DFT results

Compound & Symmetry & Case & Method & Result \\
\hline
CsK$_3$Mg$_2$Pb$_2$ & Pm & - & GGA-PBEsol & density of states within about 0.4 eV of the Fermi energy 0.476 states/eV per atom \\
Sr2Cu & Pnma & - & rev-vdW-DF2 & density of states within about 0.4 eV of the Fermi energy 0.786 states/eV per atom \\
TiVO$_4$ & Pnc2 & neutral O vacancy (next to 1 Ti and 2 V), periodic cell with 24 atoms & r²SCAN & density of states within about 0.4 eV of the Fermi energy 0.240 states/eV per atom; spin polarization ratio near the Fermi energy 99.45 %; net spin magnetic moment per cell 6 μB; largest local spin magnetic moment μ$_{spin}$ 1.317 μB \\
TiNbCo$_6$ & P-6m2 & - & HSE06 & density of states within about 0.4 eV of the Fermi energy 0.559 states/eV per atom \\
Y3AuAl3Si2 & P31m & neutral Au vacancy, 54-atom cell & TM & density of states within about 0.4 eV of the Fermi energy 0.424 states/eV per atom \\
TaMoS$_3$Se & P3m1 & - & rev-vdW-DF2 & density of states within about 0.4 eV of the Fermi energy 0.355 states/eV per atom \\
CoRh$_4$ & I4/m & - & HSE12s & density of states within about 0.4 eV of the Fermi energy 0.694 states/eV per atom; spin polarization ratio near the Fermi energy -17.60 %; largest local spin magnetic moment μ$_{spin}$ 2.618 μB \\
MnAsSe$_4$ & P-1 & - & r²SCAN+rVV10 & density of states within about 0.4 eV of the Fermi energy 0.307 states/eV per atom; spin polarization ratio near the Fermi energy 11.62 %; largest local spin magnetic moment μ$_{spin}$ 3.166 μB \\
Sc4CN & P2/m & neutral N interstitial, 24-atom cell & GGA-PBEsol & density of states within about 0.4 eV of the Fermi energy 0.756 states/eV per atom \\
Pt$_3$Cu$_2$Al$_3$ & P4mm & neutral Pt on the Al site (next to 6 Al, 4 Cu and 2 Pt), periodic cell with 32 atoms & HSE06 & density of states within about 0.4 eV of the Fermi energy 0.276 states/eV per atom \\
WMo$_{10}$ & C2/m & - & LDA & density of states within about 0.4 eV of the Fermi energy 0.657 states/eV per atom \\
RuIr$_3$ & C2/m & Ni substitutional on Ir (site 3 of 3), site fraction 1/24 & GGA-PBEsol & density of states within about 0.4 eV of the Fermi energy 0.931 states/eV per atom \\